Computed values

Formula	Case	Theory	Remark	Result
m-ZrO₂	Se_O center, 4e site, 3 Zr + 1 O neighbors, mean distance 2.21 Å	DFT (r2SCAN)	-	Bader charge of the Se atom (defect charge +6) 1.94 e; Bader charge of the Se atom (defect charge +4) 0.90 e; Bader charge of the Se atom (defect charge +2) -0.08 e; Bader charge of the Se atom (defect charge 0) -1.03 e; Bader charge of the Se atom (defect charge -2) -1.16 e
zinc-blende ZnSe	La_Zn center	DD-RSH-CAM	-	distance from the La atom to its nearest neighbour, Se (charge +1) 2.77 Å; displacement of the La atom from the lattice site (charge +1) 1.07 Å
pseudomorphic Ni on Pd(110)	-	RPBE	the same calculation in r2SCAN+rVV10 missed its lab check on wetting; the program warned about an electronic state; the slab's magnetism may be an artefact	energy per atom to add monolayer 1 from the unstrained bulk metal (negative if it wets) 0.20 eV; change in surface energy from the first monolayer, against the bulk metal 0.29 J/m²; binding energy per atom of the first monolayer against free atoms (positive if bound) 3.93 eV
AlN(0001):H	reaction Mg(C5H5)2(g) + H* → MgC5H5* + C5H6(g) (exchange with a surface group; the molecule's C atom bonds to the surface group's H atom, and the rest of the molecule stays on the surface) at a surface Al atom, 3/4 ML H, 1.00 nm² supercell	transition-state theory on HSE06-D3(BJ)//r2SCAN+rVV10	not checked against measurements; the products lie above the transition state	log10 of the rate constant of crossing the barrier in s⁻¹ (from an intermediate, 1100 °C) 5.3; log10 of the rate constant of crossing the barrier in s⁻¹ (from an intermediate, 1350 °C) 6.5; log10 of the rate constant of crossing the barrier in s⁻¹ (from an intermediate, 1600 °C) 7.4
gas-phase reaction ZrMeCl3 → ZrMeCl2 + Cl	-	a collision-limit estimate on PBE0-D3(BJ)	not checked against measurements	log10 of an upper bound on the high-pressure rate constant in s⁻¹ (200 °C) -36.9; log10 of an upper bound on the high-pressure rate constant in s⁻¹ (300 °C) -27.4; log10 of an upper bound on the high-pressure rate constant in s⁻¹ (400 °C) -20.8
heavily boron-doped 3C-SiC (F-43m, doping concentration 1.8×10²¹ cm⁻³, 3.7% C-site substitution)	periodically repeated neutral dopants, lattice constants fixed at the undoped r2SCAN values, no SOC	HSE06 on r2SCAN geometries	not checked against measurements; its carriers are neither clearly free nor bound	magnetic moment per dopant 1 μB; magnetic moment on B 0.19 μB; magnetic moment on B's neighbors 0.12 μB
aqueous oxidation of the Si-H bond of SiH(SiH3)2-H (a cluster model of silicon) by H2O2 with F⁻	+3 explicit H2O, [preassociated etchant] = 1 M, stepwise oxidation	r2SCAN-D4/SMD//B3LYP-D4	this method missed its lab check; the change with temperature is unreliable	log10 of the Eyring rate per bond in s⁻¹ (80 °C, 1 mol/L of preassociated etchant) -0.3
adsorbed CH₃NH on Si-terminated Mo₅Si₃(110)	-	rev-vdW-DF2	-	net Bader charge on the adsorbate -0.42 e; work function change on adsorption (one adsorbate per 1.01 nm²) -0.46 eV; highest harmonic wavenumber of the adsorbate 3349 cm-1